Simulation summary

crystal & symmetry & system & functional & remark & result \\
\hline
the gas-phase ligand exchange TiBr4 + Si2H6 → TiHBr3 + SiH3SiH2Br & - & - & ωB97X-D3(BJ) & - & activation entropy ΔS‡ at 298 K and 1 bar for the singlet pathway from isolated reactants -143.0 J/(mol K); zero-point energy correction to the activation enthalpy from separated reactants (singlet pathway) 3.3 kJ mol⁻¹ \\
O_i in a-InGaZnO$_4$ (quench rate 3 K/ps) & - & at a site where it rests at charge 0 as a peroxide ion, with O bonded to Ga at 1.98 Å, In at 2.39 Å, In at 2.48 Å, and O bonded to Zn at 2.09 Å, Zn at 2.12 Å, Ga at 2.13 Å & HSE06 hybrid DFT & a learned potential made the glass; not checked against measurements, and a related check on crystals missed; a single hole may be bound too weakly; one site in one model & (0/−) CTL below the CBM 0.29 eV; (0/−) CTL above the VBM 2.36 eV \\
gas-phase reaction Hf(N(CH3)2)3Cp + HOSiH2OSiH2OH → Hf(OSiH2OSiH2OH)(N(CH3)2)3 + CpH & - & second reactant: a molecular model of a pair of neighbouring silanols; surface modeled: silica & transition-state theory with Eckart tunneling on ωB97M-V//ωB97X-D3(BJ) & not checked against measurements; a proton relay through the neighboring OH wasn't searched, and can be far lower; another of the model's groups binds in the highest saddle, which may lie too low & log10 k$_{HPL}$ at 100 °C (k in cm³/molecule/s) -19.2; log10 k$_{HPL}$ at 200 °C (k in cm³/molecule/s) -18.9; log10 k$_{HPL}$ at 300 °C (k in cm³/molecule/s) -18.6; log10 k$_{HPL}$ at 400 °C (k in cm³/molecule/s) -18.3 \\
α-quartz silica & P3$_2$21, No. 154 & H interstitial paired with a C-for-O substitution, in its lowest form at each charge & HSE06 hybrid DFT & the supercell may bias an open shell's anisotropy; not checked against measurements & lowest eigenvalue of the elastic dipole tensor in charge state 0 (positive for lattice expansion) 0.0 eV; intermediate eigenvalue of the elastic dipole tensor in charge state 0 (positive for lattice expansion) 0.3 eV; P$_1$ in the 0 charge state (elastic dipole principal values ordered P$_1$ ≥ P$_2$ ≥ P$_3$, positive for dilatation of the crystal) 5.9 eV \\
amorphous In-Ga-Zn oxide (In:Ga:Zn = 3:1:2) & - & In atom (bonded to 5 O at 2.08 to 2.29 Å), defect-free, quenched sample 1 & r2SCAN meta-GGA & such values missed their lab check, which had only other elements; a learned potential made the glass & nuclear quadrupole interaction constant C_Q(¹¹⁵In) 248 MHz; asymmetry parameter η of the electric field gradient tensor 0.47 \\
non-crystalline In–Ga–Zn oxide with [In]:[Ga]:[Zn] = 4:2:3 & - & Zn atom (neighbours O at 1.89, 1.92, 2.03 and 2.13 Å; H at 1.80 Å; nearest metal Zn at 2.94 Å; 1.8 Å from the defect) at interstitial H (charge 0; as H on metal; nearest metals Zn at 1.8 Å, In at 2.0 Å, Zn at 3.1 Å, In at 3.1 Å and Zn at 3.1 Å) & HSE06 on r²SCAN geometries & a learned potential made the glass; the structure isn't a minimum in HSE06; this form is never the stable one in HSE06 & s-like net spin within the atom's PAW radius -0.015 electrons; p-electron spin moment of the atom within its PAW sphere -0.010 electrons; local d spin magnetization in the PAW sphere 0.081 electrons \\
amorphous AlN & - & one He atom, at one cell's bottleneck, in a ring of 5 Al and 5 N atoms, centred 1.12 Å from the nearest atom of the undisturbed glass, closest contact He to N 2.02 Å & r²SCAN on r²SCAN+rVV10 geometries & not checked against measurements; a learned potential made the glass; bonds of the glass change & activation energy of permeability (peak of the lowest-barrier path across the glass, gas-phase reference) 2.69 eV; E$_a$ for diffusion (highest transition state on the easiest route through the glass vs. the most stable site) 2.24 eV \\
pair of neutral N and La atoms in vacuum & - & lowest electronic state found, classical scattering by the repulsive part of the potential, by centre-of-mass energy & scalar-relativistic PBE0 & not checked against measurements & momentum-transfer cross section at 100 eV 2.96 Å²; momentum-transfer cross section at 300 eV 1.81 Å²; momentum-transfer cross section at 1000 eV 0.868 Å²; momentum-transfer cross section at 3000 eV 0.393 Å² \\
CH$_3$CH$_2$CH$_2$CH$_3$ adsorbed on NiSi(111) exposing both Ni and Si atoms & - & - & r²SCAN+rVV10//rev-vdW-DF2 & the same calculation in rev-vdW-DF2 missed its lab check & adsorption energy, with more negative values meaning stronger binding -0.44 eV; formation energy relative to CH$_4$(g) and H$_2$(g) 1.78 eV \\
otherwise clean GaN(10$\bar{1}$0) under −3.0% in-plane strain & - & reaction NH3(g) + CH3* → NH2* + CH4(g) (exchange with a surface group; the molecule's H atom bonds to the surface group's C atom, and the rest of the molecule stays on the surface) at a surface Ga atom, a neighbouring N bears H, 1.24 nm² cell & transition-state theory on RPBE//r²SCAN+rVV10 & not checked against measurements & log10 of the reaction rate per free site in s⁻¹ from the gas at 1 Torr and 700 °C -0.7; log10 of the reaction rate per free site in s⁻¹ from the gas at 1 Torr and 900 °C -0.2; log10 of the reaction rate per free site in s⁻¹ from the gas at 1 Torr and 1100 °C 0.2; lg(k/s⁻¹), adsorbed state → TS, at 700 °C 5.5; lg(k/s⁻¹), adsorbed state → TS, at 900 °C 6.9; lg(k/s⁻¹), adsorbed state → TS, at 1100 °C 7.8 \\
O(2×1)/Mo(110) with threefold-hollow adsorption at θ_O = 0.5 & - & C atom (in C2H6N; bonded to 3 H and N; one of 2 alike) of reacted Hf(NMe2)4 (split into C6H18HfN3 (on Mo and O) and C2H6N (on Mo)), coverage 0.89 per nm² & r²SCAN ΔSCF on r²SCAN+rVV10 geometries & not checked against measurements; other products may be lower & C 1s core-level shift (CLS) referenced to C with 3 H and one N as neighbors in the free Hf(NMe2)4 molecule, with the adsorbate-free substrate's work function added -0.68 eV; C 1s BE shift (initial-state only, adsorbate-free surface WF added, vs. C bound to 3 H and N in Hf(NMe2)4 gas) 1.51 eV; final-state (screening) part of the C 1s shift (relative to C bonded to 3 H and N in gaseous Hf(NMe2)4, after adding the adsorbate-free surface's work function) -2.19 eV \\
aqueous cleavage of the Si-O bond of Si(C2H5)(OH)2-OSiH3 (a cluster model of a low-k film or a silane's monolayer) by water & - & 3 further explicit waters, in pure water, associative path & r²SCAN-D4/SMD//B3LYP-D4 & this method missed its lab check; the change with temperature is unreliable & log10 of the Eyring rate constant per bond (s⁻¹) in pure water at 80 °C -3.1; log10 of the Eyring rate constant per bond (s⁻¹) in pure water at 160 °C -2.0 \\